At the PET-OMat-S (machine-learned potential) level, FeCo<sub>6</sub>Pt<sub>7</sub> in #123 (2.5 GPa) shows an average volume per atom of 13 Å^3/atom. At the DFT (PBE) level, InBSb<sub>2</sub> in #115 ((001) plane strained biaxially by +2%, remaining dimensions unchanged) shows a lowest q = 0 optical phonon frequency ν<sub>opt</sub> (minus sign if imaginary) of 49.70 cm⁻¹. At the PET-MAD-S 1.6 (machine-learned potential) level, Zn<sub>4</sub>PTe<sub>2</sub>Br in #25 shows a lowest q = 0 optical phonon frequency ν<sub>opt</sub> (minus sign if imaginary) of 26.60 cm⁻¹. At the PBE+D3(BJ) level, VSnSe<sub>4</sub> in #164 (cell parameters taken from TaSnSe<sub>4</sub>) shows a DOS near E<sub>F</sub> (about ±0.2 eV) of 0.434 states/eV per atom, a spin polarisation near the Fermi level of 69.75 % and a largest local spin magnetic moment μ<sub>spin</sub> of 1.290 μ_B. At the r2SCAN meta-GGA level, Sn2Ge5Si5 in P1 shows a maximum first-shell bond length around germanium of 2.571 Å. At the PET-OMat-S (machine-learned potential) level, GeSi<sub>2</sub>N<sub>4</sub> in #122 shows an average volume per atom of 10 Å^3/atom. According to AM05, Sr<sub>2</sub>ZrHfO<sub>6</sub> in #38 (2 GPa) has an average volume per atom of 14 Å^3/atom. At the PET-OMAD-S (machine-learned potential) level, TlAlBi<sub>2</sub> in #123 shows an E<sub>form</sub> of 0.1 eV per atom. At the r2SCAN meta-GGA level, SrSnSi<sub>2</sub> in #123 (0.5 GPa) (remark: doubtful) shows a mean Fermi velocity ⟨v<sub>F</sub>⟩ of 6.645 10⁵ m/s. At the PBE+D3 level, Zn<sub>3</sub>S<sub>2</sub>Se in #156 (6 GPa) shows an effective mass of electrons of 0.16 m_e. At the DFT (PBE) level, a sheet of Zr2MoTiSe8 shows a magnetization M of 0.0 μB/atom. According to GLLB-SC, moissanite-6H (SiC) (initial structure: P63mc) has a calculated band gap E<sub>g</sub> of 3.4 eV. When it is measured, the band gap is 3.0 eV (6H, 300 K). According to DFT (PBE), PbRuO<sub>3</sub> in #221 (5 GPa) has an average volume per atom of 12 Å^3/atom. At the DFT (PBE) level, Ge<sub>2</sub>ZrHfO<sub>6</sub> in #38 shows an effective mass of electrons of 0.59 m_e. At the SevenNet-l3i5 (machine-learned potential) level, monoclinic HfNbO4 in Pc shows an average volume per atom of 11 Å^3/atom. According to PET-MAD-S 1.6 (machine-learned potential), Ga3P2N in Cc has an average volume per atom of 17 Å^3/atom. According to DFT (PBE), HfNiGe in #216 has a bulk modulus B<sub>0</sub> of 143 GPa. According to AM05, MgNiO2 in P3m1 (on the lattice of FeNiO2) has a largest local spin magnetic moment μ<sub>spin</sub> of 1.554 μ_B. According to optB88-vdW, Ag<sub>3</sub>Sb in #25 (+2% strain applied along the [001] axis) (remark: doubtful) has an elastic strain energy of 1.133 meV/atom. According to DFT (PBE), Zr<sub>2</sub>HgN<sub>2</sub> in #99 has a DOS near E<sub>F</sub> (about ±0.2 eV) of 0.417 states/eV per atom. At the rSCAN level, L10 FeNi in #123 shows a magnetization M of 1.8 μB/atom. Measurements on Fe0.5Ni0.5 (alloy, Fm-3m) find a saturation moment per atom of 1.56 μB (single crystal, 300 K, disordered, volume magnetization). At the DFT (PBE) level, AgBiGe2P4 in I-4 (-1% biaxial strain in the (001) plane) shows a DOS near E<sub>F</sub> (about ±0.2 eV) of 0.129 states/eV per atom, an elastic strain energy of 0.938 meV/atom and an average in-plane stress (σ<sub>xx</sub> + σ<sub>yy</sub>)/2 (tensile > 0) of -0.612 GPa. At the PET-MAD-S 1.6+D3(BJ) (machine-learned potential) level, HfGeS<sub>3</sub>Se in #156 shows an average volume per atom of 22 Å^3/atom. At the DFT (PBE) level, zinc blende HfN shows a density of 10.77 g/cc, a mean NN distance of 2.128 Å, a length of lattice vector a of 4.914 Å and a shortest interatomic distance involving Hf of 2.128 Å. Measurements on HfN (NaCl type, Fm-3m) find a density of 13.8 g/cm³ (X-ray density).